Simulation summary

compound, symmetry, case, method, remark, result, experiment
AlAu4, I4/m, -, r²SCAN, -, plasma energy 7.54 eV; √⟨v_F²⟩ 12.2 ×10⁵ m/s; ρ0λ product 10.9 ×10⁻¹⁶ Ω m²; minimum plasma energy ħω_p 7.26 eV; Drude plasma energy (maximum over directions) 8.07 eV; electrical resistivity times electron mean free path (ρ·λ) for transport along the best axis 9.42 ×10⁻¹⁶ Ω m², -
Ni3Mo2O11Te, C2/m, -, r2SCAN+U, -, elastic stiffness C46 3.0 GPa, -
Al3Pt2Y, P6/mmm, -, r²SCAN, -, total DOS at the Fermi energy calculated with SOC 0.33 per eV per atom; atomization energy per atom with SOC 5.29 eV atom⁻¹, -
PdPaF6, P-1, -, r2SCAN+rVV10, -, conduction-band effective mass 8.30 m_0, -
AuMgGd, P-62m, -, r²SCAN, -, total DOS at the Fermi energy calculated with SOC 0.63 per eV per atom, -
Sr5Mg3, P4/mmm, -, r²SCAN, -, volume per atom 41.8 A^3/atom, -
PdGeTe, F-43m, -, r²SCAN, -, calculated band gap with SOC 0.00 eV, -
SnAl2MgSr, Imm2, -, r²SCAN, -, shortest Al–Al distance 2.71 Å; shortest Al–Sn bond length 2.71 Å; shortest Mg–Al bond length 2.76 Å; shortest Sr–Sn bond length 3.52 Å, -
UCs2O2F4, C2/m, -, r2SCAN+SOC, -, valence-band spin splitting 0.00 meV; VB spin-splitting coefficient α 0.00 eV Å; spin-splitting energy ΔE (CB) 0.00 meV; CB spin-splitting coefficient α 0.00 eV Å, -
Cu3Mo2O10H2, P-1, -, r2SCAN shifted to the HSE06 gap, -, "refractive index at 589 nm in a direction 41° from the b axis 1.96; n(589 nm) at 33° from the a axis 2.00; refractive index (589 nm, 35° from c) 2.05", -
IrMnLaSi2, I-4m2, -, r²SCAN, -, La 5d projected DOS at the Fermi level (states/eV per La atom) 0.37; La 4f projected DOS at the Fermi level (states/eV per La atom) 0.060; Mn 3d projected DOS at the Fermi level (states/eV per Mn atom) 0.43; Ir 5d projected DOS at the Fermi level (states/eV per Ir atom) 0.37; Si 3p projected DOS at the Fermi level (states/eV per Si atom) 0.18, -
V2Cr4O9, P-3c1, -, r2SCAN+U, -, "band gap pressure coefficient -5.5 meV/GPa; calculated band gap volume deformation potential 1.27 eV; calculated volume deformation potential of the minimum direct band gap 1.28 eV; relative change in magnetic moment per unit volumetric strain, (dM/M)/(dV/V) 0.30; K 231 GPa", -
Pt2Si, I4/mmm, -, r²SCAN, -, shear modulus μ 75.2 GPa; Young's modulus 203 GPa; Poisson's ratio 0.35; density 15 g/cc; K 226 GPa; universal anisotropy index A^U 1.1, density = 16.268 g/cm³ (X-ray)
TiHfGe4, Amm2, -, r²SCAN, -, imaginary part of the interband dielectric function at 3 eV 23; imaginary part of the interband dielectric function at 5 eV 15, -
Au3Ag2Pt2, C2/m, -, r²SCAN, -, Fermi-level density of states 0.35 per eV per atom, -
ScKS2, P63/mmc, -, r²SCAN, -, calculated direct gap Eg^dir 2.89 eV, -
Ir2Ni5Cr, Pbam, -, r²SCAN, -, electric field gradient Vzz at Cr 4.28 ×10²¹ V/m²; EFG asymmetry (Cr) 0.31; Cr quadrupolar coupling constant CQ (absolute value) 15.5 MHz; highest nuclear quadrupole resonance frequency of chromium 7.88 MHz, -
Ni13Eu3B2, P6/mmm, 151Eu Mössbauer spectroscopy, r²SCAN, -, mean IS (vs. EuF3) -2.6 mm/s, -
Mg5ScLa2, I4/mmm, -, r²SCAN, -, Sc quadrupolar coupling constant CQ (absolute value) 1.65 MHz; highest nuclear quadrupole resonance frequency of scandium 0.354 MHz, -
BiLi6KO6, R-3m, -, r²SCAN, -, ⟨V_Bader⟩(K) 18.3 Å3; ⟨V_Bader⟩(Li) 2.9 Å3; ⟨V_Bader⟩(Bi) 12.8 Å3; ⟨V_Bader⟩(O) 16.6 Å3, -
In3PdMg3Ge2, P-62m, -, r²SCAN, -, "ħω_p (intraband, unscreened) 4.17 eV; lowest of the three principal unscreened plasma energies 3.47 eV; lowest bulk plasmon energy 13.36 eV; localized surface plasmon resonance quality factor −ε1/ε2 at 633 nm 0.17; solar absorptance of an opaque sample 36 %; daylight transmission at 10 nm thickness 13 %", -
Be2Br3Cl, Cm, -, r2SCAN+rVV10, -, elastic stiffness C44 6.9 GPa; elastic stiffness C55 5.6 GPa; elastic stiffness C66 5.4 GPa; elastic stiffness C15 -2.6 GPa; elastic stiffness C25 1.8 GPa; elastic stiffness C35 3.3 GPa, -
γ-Y2Si2O7, -, -, r2SCAN shifted to the HSE06 gap, -, "E_onset (direct absorption, α = 1/μm) 7.45 eV; calculated absorption onset relative to the band gap 0.72 eV; E_onset (direct absorption, α = 10/μm) 7.80 eV; direct contribution to the absorption coefficient at 589 nm 0.00 per μm; η_max of an ideal 0.5 μm thick solar cell (direct transitions only) 0.0 %", -
CrPaRuO6, P-31c, -, r2SCAN+U, -, me* (DOS) 6.4 m_0; CB effective density of states at 300 K 4.1e+20 per cm³; energy distance to the next-lowest conduction band with the same spin orientation 0.00 eV; separation between the spin-up and spin-down conduction band minima 0.87 eV; hole effective mass 2.7 m_0; hole DOS mass mdh 2.3 m_0, -
TaIrZnO6, P42nm, -, r²SCAN, -, magnitude of the spin contribution to the iridium magnetic moment in the presence of SOC 0.66 μB, -
Y3N2, R-3m, -, r2SCAN+rVV10, "metallic, and in good metals electrons carry most of the heat", B/G ratio 2.07; longitudinal wave velocity 5.61 km s⁻¹; transverse sound velocity 3.04 km s⁻¹; Debye velocity 3.39 km s⁻¹; Debye characteristic temperature 383 K; minimum lattice thermal conductivity 0.93 W/mK, -
Zn5Au6Zr, Cmmm, -, r²SCAN, -, ρ × λ (worst axis) 26.6 ×10⁻¹⁶ Ω m², -
CdSn2Br6, R-3m, -, r2SCAN+rVV10, -, me* (DOS) 0.39 m_0; CB effective density of states at 300 K 6.1e+18 per cm³; spacing of the two lowest CBs 0.11 eV; hole effective mass 3.6 m_0; hole DOS mass mdh 7.6 m_0; effective density of states at the valence band edge at 300 K 5.2e+20 per cm³, -
Pd6La2BAs, R-3m, -, r²SCAN, -, electric field gradient Vzz at La -0.52 ×10²¹ V/m²; EFG asymmetry (La) 0.00; La quadrupolar coupling constant CQ (absolute value) 2.61 MHz; highest nuclear quadrupole resonance frequency of lanthanum 0.560 MHz; electric field gradient Vzz at B -0.05 ×10²¹ V/m²; EFG asymmetry (B) 0.00, -
AlAg3Ca4, Pmm2, -, r²SCAN, -, electric field gradient Vzz at Al 2.08 ×10²¹ V/m²; EFG asymmetry (Al) 0.14; Al quadrupolar coupling constant CQ (absolute value) 7.36 MHz; highest nuclear quadrupole resonance frequency of aluminum 2.20 MHz, -
FeZr3F15, R-3c, -, r2SCAN+U, -, occupation n_3d per Fe atom 5.5; centre of gravity of the occupied Fe 3d states with respect to the top of the valence band -4.78 eV; occupation n_4d per Zr atom 1.4; centre of gravity of the occupied Zr 4d states with respect to the top of the valence band -3.63 eV; occupation n_2p per F atom 5.6; centre of gravity of the occupied F 2p states with respect to the top of the valence band -2.03 eV, -
RhMn2S6, C2/m, -, r2SCAN+rVV10, -, ⟨V_Bader⟩(Mn) 8.9 Å3; ⟨V_Bader⟩(Rh) 13.4 Å3; ⟨V_Bader⟩(S) 22.0 Å3, -